Computed values

an isolated slab with 6 metal-atom layers built from bulk P21/c HfO2 in the (001) orientation (2×1 lateral cell (53 Å²), no adsorbates, 1 substitutional Be at Hf sites and 1 V_O, dopants in the subsurface cation layer) was studied in r²SCAN+rVV10 (remark: not checked against measurements; the k-mesh can miss a band edge), where its IP (surface near the dopants) equals 7.91 eV, its VBM depth below the far-side vacuum level equals 7.42 eV, its electron affinity χ on the dopant side equals 3.73 eV, its surface electron affinity on the side of the slab furthest from the dopant atoms equals 3.24 eV and its calculated Eg (counting any surface states) equals 4.18 eV.
A Zn atom (bonded to 3 O and 1 H; to 4 O without the defect; 1.75 Å from the defect) at an O vacancy holding one H (charge +1; as H on metal; the missing O was bonded to 1 Ga and 3 Zn; nearest metals Zn at 1.6 Å, Ga at 2.3 Å, Zn at 2.5 Å, Ga at 3.0 Å and Zn at 3.2 Å) in a-InGaZnO (In:Ga:Zn = 1:3:6) was studied in r2SCAN (remark: not checked against measurements; a learned potential made the glass; without the cell's charged background, about 0.2 eV higher per unit of positive charge; with the core hole its sign may differ), where its initial-state ΔBE(Zn 1s) vs. the Zn mean in the defect-free film equals 0.78 eV and its initial-state chemical shift of the Zn 1s XPS binding energy from the same atom's defect-free value equals 0.08 eV.
A Ga atom (bonded to 5 O; 3.04 Å from the defect) at an O vacancy with one H 2.6 Å away (charge -1; as H on metal; the missing O was bonded to 1 In, 1 Ga and 1 Zn; the metals nearest to the vacant site are In at 1.5 Å, Ga at 1.6 Å, Ga at 2.6 Å, Ga at 3.5 Å and Ga at 3.6 Å) in a-InGaZnO4 was studied in r2SCAN (remark: such values missed their lab check; a learned potential made the glass; the structure isn't a minimum in HSE06; metals trap two of the electrons, and in HSE06 such forms are almost never as stable as charge +1), where its ⁷¹Ga C_Q equals 9.6 MHz and its electric field gradient asymmetry parameter equals 0.65.
An ordered monolayer of the amine C10H6F17N (R-NH2 → RNH2*, R = 1H,1H,2H,2H-perfluorodecyl) on bare tetragonal SrTiO3(001), TiO2-ended was studied in BEEF-vdW on rev-vdW-DF2 geometries (remark: not checked against measurements; a small difference, which magnifies errors), where its differential reaction energy per molecule from 1.65 to 2.20 molecules/nm² (negative = favorable) equals -1.9 eV and its differential reaction energy per molecule from 2.20 to 3.30 molecules/nm² (negative = favorable) equals -1.4 eV.
An In atom (neighbours O at 2.11, 2.18, 2.22, 2.32 and 2.50 Å; H at 1.75 Å; nearest metal In at 3.17 Å; 1.75 Å from the defect) at interstitial H (charge -1; as H on metal; nearest metals In at 1.8 Å, In at 2.1 Å, In at 2.8 Å, Ga at 3.1 Å and In at 3.2 Å) in amorphous In-Ga-Zn oxide (In:Ga:Zn = 2:1:1) was studied in r²SCAN ΔSCF (remark: not checked against measurements; a learned potential made the glass; usually not the lowest form at this charge; without the cell's charged background, about 0.2 eV higher per unit of positive charge), where its XPS chemical shift ΔEb of the In 3d level relative to its mean in the defect-free film equals -0.14 eV.
the reaction MoH2Cp2* → MoH2(Cp)* + (Cp)* on Si-terminated tetragonal MoSi2(112) precovered with 3.6 N(CH3)2 per nm² (in-plane cell area 1.65 nm²) was studied in harmonic transition-state theory on optB88-vdW//rev-vdW-DF2 (remark: the same calculation in rev-vdW-DF2 missed its lab check on clean surfaces' barriers; a lower path may have been missed; DFT didn't follow the whole path; may be too fast, as any rise to the separated fragments isn't counted), where its log10 of the forward rate constant in s⁻¹ at 200 °C equals -4.1, its log10 of the forward rate constant in s⁻¹ at 300 °C equals -1.0, its log10 of the forward rate constant in s⁻¹ at 400 °C equals 1.2 and its log10 of the reactive sticking coefficient at 300 °C, neglecting site blocking by the layer equals -13.3.
gaseous Ru(Me-amd)(CO) (name: carbonyl(N,N'-dimethylacetamidinato)ruthenium) was studied in binary-encounter-Bethe (BEB) theory on G0W0 levels//ωB97X-D3(BJ) (remark: not checked against measurements), where its rate coefficient for ionization by electron impact (Maxwell–Boltzmann distribution, k_BT_e = 2 eV) equals 1.8e-15 m³/s, its rate coefficient for ionization by electron impact (Maxwell–Boltzmann distribution, k_BT_e = 3 eV) equals 9.7e-15 m³/s, its rate coefficient for ionization by electron impact (Maxwell–Boltzmann distribution, k_BT_e = 5 eV) equals 4.7e-14 m³/s and its rate coefficient for ionization by electron impact (Maxwell–Boltzmann distribution, k_BT_e = 10 eV) equals 2.1e-13 m³/s.
Within HSE06//r²SCAN+rVV10, the reaction 1/2 Cl2(g) → Cl(surface) on initially adsorbate-free β-Si3N4(0001) surface in a rearranged configuration, carrying adsorbed Cl at 4.0/nm² (surface area of 1.50 nm² per cell) (remark: not checked against measurements; a rebuilt layer, which a real surface needn't reach; its edge-sharing tetrahedra may be unusually reactive) is found to have a mean reaction energy between zero coverage and this coverage of -2.25 eV and an avg. reaction energy, initial coverage 2.7 nm⁻², final coverage as stated of -2.64 eV.
Within optB88-vdW//rev-vdW-DF2, the reaction Pt(CH3)3(Cp)* → Pt(CH3)3* + (Cp)* on Si-terminated PtSi(011) (axes b < a < c) precovered with 17.7 Pt per nm² (1.58 nm² cell) (remark: the same calculation in rev-vdW-DF2 missed its lab check on clean surfaces' barriers; the barrier may be far too high, as the path may not begin at the reactant's lowest pose; the surface itself rearranges) is found to have an apparent activation barrier, referenced to the gas-phase reactant of -1.59 eV.
Within HSE06, the B(Si)–P(Si) pair in sinoite (Si2N2O) (spin-1/2 center with charge -1 and roughly C1 symmetry) (remark: this charge is never the stable one) is found to have a total net spin on boron atoms of 0.06 electrons, a total net spin on nitrogen atoms of 0.27 electrons, a total net spin on oxygen atoms of 0.14 electrons, a total net spin on phosphorus atoms of 0.41 electrons and a total net spin on silicon atoms of 0.12 electrons.
Within r2SCAN, the V(Cd)–V(Cd) pair in zinc blende CdTe [F-43m] (defect charge of -2) is found to have a q_Bader(Te) for one atom 1.9 Å from the defect center of -0.22 e, a mean Bader charge on 2 Te atoms at 3.4 Å from the defect centre of -0.54 e, a mean Bader charge on 2 Te atoms at 3.5 Å from the defect centre of -0.55 e, a mean Bader charge on 2 Cd atoms at 3.9 Å from the defect centre of 0.57 e, a mean Bader charge on 2 Cd atoms at 4.0 Å from the defect centre of 0.58 e and a q_Bader(Te) for one atom 4.1 Å from the defect center of -0.30 e.
Within DD-RSH-CAM, As(i) in magnesium cadmium telluride Mg3CdTe4 [P-43m] (atomically ordered alloy) (remark: a lower state may be missing; a further charge may be stable; this method missed its lab check) is found to have a lowest thermodynamically stable charge state of -1 e.
a shorted capacitor of polar (Pca21) Hf0.5Zr0.5O2 (111) between Pt(111) electrodes (6 cation planes thick, ordered alloy, fcc Pt strained to fit the film, abrupt single-domain model, polarization counted from cubic fluorite, with 1/2 O added for each outermost cation at its top interface, polarized toward the top interface) was studied in TASK on r²SCAN+rVV10 geometries (remark: the same calculation in HSE06 missed its lab check; an electrode reconstructed; the film became distorted at an interface), where its n-type Schottky barrier with polarisation pointing away from the interface equals 3.17 eV, its n-type Schottky barrier with polarisation pointing towards the interface equals 4.20 eV, its hole Schottky barrier height with polarization pointing away from the interface equals 2.21 eV and its hole SBH at the interface on the head side of the polarization vector equals 1.17 eV.
A surface O atom (bonded to Zn, and to C of the adsorbate; accepting an H bond from O; 0.6 Å above the adsorbate-free surface's top heavy atom) beside intact adsorbed CO on hydroxyl-covered wurtzite-type ZnO(0001) bearing 5.6 bridge-bonded OH groups per square nanometer (at a coverage of 0.92/nm²) was studied in r²SCAN ΔSCF on r²SCAN+rVV10 geometries (remark: the slab has an unscreened polarization field; a bond of the surface opens), where its O 1s core-level shift from the substrate line (final-state part only) equals 0.64 eV.
Ni(Zr) in baddeleyite (ZrO2) (net spin moment: 1 μB for charge +1, 2 μB for charge 0) was studied in r2SCAN (remark: the same atoms are lower as another defect; the spin is unsure; a lower electronic state was found; such energies were too low in their lab check), where its vertical emission energy for radiative electron capture at charge state +1 equals 2.60 eV.
The etch step (*Ge)GeF3 + Br(g) → *Ge• + GeBrF3(g) (Br• breaking the last Ge-Ge back bond; once the site has reacted with 2 F2) on Ge(100)-(2×1), with one F on each dimer atom (1.28 nm² cell) was studied in HSE06-D3(BJ)//r²SCAN+rVV10 (remark: this method missed its lab check on barriers; a barrierless path may exist; any barrier to the etchant's arrival is left out; its electronic state is in doubt; other bonds change too; semilocal DFT tends to lower or remove radicals' barriers; the saddle covers only a later part of the step; the saddle covers only part of the step), where its backward barrier from the adsorbed product state equals 0.52 eV.
An O atom (of a hydroxyl; neighbours Ga at 1.85 Å (which has 4 O), Ga at 2.09 Å (5 O); H at 0.987 Å; 0.99 Å from the defect) at interstitial H (charge +1; as a hydroxyl; nearest metals Ga at 2.3 Å, Ga at 2.4 Å, Ga at 2.6 Å, Zn at 2.6 Å and Zn at 3.0 Å) in amorphous GaZnO_x (Ga/Zn = 2/1) was studied in r²SCAN ΔSCF (remark: a learned potential made the glass; without the cell's charged background, about 0.2 eV higher per unit of positive charge), where its XPS chemical shift ΔEb of the O 1s level relative to its mean in the defect-free film equals 0.91 eV.
Within RPBE//rev-vdW-DF2, the reaction Sc(Me-amd)Cp2* → Sc(Me-amd)(Cp)* + (Cp)* on Al/Sc-terminated Al3Sc(111) precovered with 15.3 Al per nm² (2.03 nm² cell, Me-amd: N,N'-dimethylacetamidinate) (remark: the surface itself rearranges; the layer rearranges into a higher form than its reference, and a lower one may exist; the path may rise further; only an estimate, as no saddle converged; the reactant is unbound in this method, so this means little) is found to have an intrinsic activation energy of the surface step, from the adsorbed reactant of 1.50 eV.
Interstitial C at the I2 stacking fault on (0001) in Hf [P63/mmc] was studied in r2SCAN (remark: not checked against measurements), where its defect–fault interaction energy at the energetically preferred fault site, negative if attractive equals -0.119 eV.
Within HSE06, substitutional aluminum on the silicon site paired with substitutional vanadium on the silicon site in 4H-SiC [P63mc] (ground-state configuration in each charge state) (remark: the pair may not be bound; not checked against measurements) is found to have an algebraically smallest eigenvalue of Pij, the elastic dipole tensor, in the -2 charge state with EF at the valence-band edge (positive if the crystal expands) of 13.8 eV, a P2 (principal elastic dipole components ordered P1 ≤ P2 ≤ P3, positive = expansive), q = -2, EF = E_VBM of 13.8 eV and a largest principal value of the elastic dipole tensor in charge state -2 with the Fermi level at the VBM (positive for lattice expansion) of 17.0 eV.
The removal of one surface atom as SiF2(g) on Si(111):F (one F atop each top-layer Si atom) at an added F coverage of 10.4 per nm² (surface area of 1.15 nm² per cell) was studied in RPBE//r²SCAN+rVV10 (remark: not checked against measurements; a rebuilt layer, which a real surface needn't reach; an upper bound), where its ΔE_rem (minimum over sites found, any ligands supplied by the surface) equals 0.36 eV.
Within RPBE//rev-vdW-DF2, the reaction Ti(N(CH3)2)3(Cp)* → Ti(CH3NCH2)(N(CH3)2)2(Cp)* + H* on Si-terminated C49-TiSi2(021) (axes a < c < b) (remark: the reactant is unbound in this method, so this means little) is found to have an intrinsic activation energy of the surface step, from the adsorbed reactant of 0.41 eV.
Within RPBE, a Si dangling bond (backed by three Si, a centre of the Pb family) near the interface of SiO2 on Si(001) (model 2) (1.1 Å into the Si from interface 1, total charge 0, reaction: Si• + H2 → Si-H + H) (remark: one path at one site in one model; the same calculation in HSE06 missed its lab check) is found to have a ΔE(∞), reactants and products each at infinite separation of 1.42 eV.
H interstitial close to the Si(001)/Si2N2O interface (2.7 Å into the Si from interface 1, bonded to 1 N at charge +1, bonded to 1 Si at charge -1, Fermi level at the VBM of Si, against H2 molecules) was studied in HSE06 (remark: one site in one model; its depth differs with its charge; not checked against measurements), where its ΔHf (q = +1) equals 0.13 eV.
An O atom (bonded to 4 In; 2.84 Å from the defect) at an O vacancy holding one H (charge +1; as H on metal; the missing O was bonded to 1 In, 1 Ga and 1 Zn; nearest metals Zn at 1.9 Å, In at 2.2 Å, In at 3.0 Å, Zn at 3.1 Å and Zn at 3.1 Å) in a-InGaZnO (In:Ga:Zn = 2:1:3) was studied in r2SCAN (remark: not checked against measurements; a learned potential made the glass; includes a lasting rearrangement of the glass; without the cell's charged background, about 0.2 eV higher per unit of positive charge; with the core hole its sign may differ), where its initial-state ΔBE(O 1s) vs. the O mean in the defect-free film equals 0.12 eV and its initial-state chemical shift of the O 1s XPS binding energy from the same atom's defect-free value equals 0.10 eV.
Within PBE0-D3(BJ) on r²SCAN+rVV10 geometries, the reaction Si-H + HBr → Si-Br + H2 of one molecule with one Si-H bond in a-Si:H with 10 at.% H (H12Si108 model) (one 1.49 Å target bond screened for a low TS, attacked Si coordinated by H (1.49 Å), Si (2.37 Å), Si (2.42 Å) and Si (2.48 Å), leaving H coordinated by 1 Si) (remark: a learned potential made the glass) is found to have a calculated band gap at Γ of the host cell before the molecule is added of 2.23 eV, a calculated Γ–Γ gap of the periodic cell at the reactant-complex geometry of 2.25 eV and a calculated Eg(Γ) of the product cell of 2.22 eV.
Within r²SCAN+rVV10, ZnO (wurtzite), Ge content 2.08% of cation sites, compensating cation vacancies 2.08% of cation sites (zero stress, one Zn46GeO48 SQS supercell, best unconstrained minimum-energy path found for switching 48 f.u.) (remark: not checked against measurements) is found to have an energy barrier to polarisation reversal, ΔEb of 59.1 meV per formula unit.
The ligand transfer F* + TiCl4 → Cl* + TiFCl3, which hands Cl to a top La atom (originally bonded to 9 F; already with 2 Cl in place of as many F) on LaF3(0001) (1.33 nm² cell) was studied in r²SCAN+rVV10 (remark: this method missed its lab check on barriers; a higher saddle may lie on the way; other bonds change too), where its Ea from the adsorbed state equals 0.32 eV, its apparent activation barrier relative to the separated reactants equals -0.94 eV, its backward barrier from the adsorbed product state equals 0.70 eV and its overall energy barrier, desorption included (largest energy rise from any state to any later state) equals 1.38 eV.
Within HSE06 + transition-state theory with a kT/h prefactor, an O vacancy near the interface of SiO2 on Si0.75Ge0.25(001) strained to Si (5.7 Å into the amorphous SiO2 from interface 1, total charge +1, reaction: Si-H-Si → Si-Si + H on a nearby anion) (remark: one path at one site in one model; not checked against measurements) is found to have a log10 of the ZPE-corrected forward rate constant in s⁻¹ at 125 °C of -17.5 and a log10 of the ZPE-corrected forward rate constant in s⁻¹ at 400 °C of -4.8.
the gas-phase dissociative ionization e⁻ + InH(NMe2)2 → In(NMe2)2 + H⁺ + 2 e⁻ was studied in CCSD(T)//ωB97X-D3(BJ) (remark: not checked against measurements), where its thermochemical threshold at 0 K equals 16.57 eV.
An O atom (neighbours Ga at 1.91 Å (which has 4 O), Ga at 2.12 Å (4 O), In at 2.15 Å (5 O), In at 2.57 Å (6 O); 2.4 Å from the defect) at an O vacancy (charge 0; the missing O was bonded to 2 In and 2 Ga; nearest metals In at 1.9 Å, Ga at 1.9 Å, Ga at 2.4 Å, In at 2.4 Å and In at 3.6 Å) in amorphous In-Ga-Zn oxide (In:Ga:Zn = 2:3:1) was studied in LAK on r²SCAN geometries (remark: such values missed their lab check; a learned potential made the glass), where its ¹⁷O C_Q equals 3.41 MHz and its electric field gradient asymmetry parameter equals 0.40.
TiAl intermetallic [P4/mmm] (L1₀, uniaxial strain perpendicular to (100), in-plane lattice clamped) was studied in r2SCAN (remark: run without spin, though a magnetic state lies lower at the highest stress), where its smallest Christoffel matrix eigenvalue ρv² over all directions at 12% tensile strain equals 14.4 GPa and its smallest Christoffel matrix eigenvalue ρv² over all directions at 18% tensile strain equals 7.5 GPa.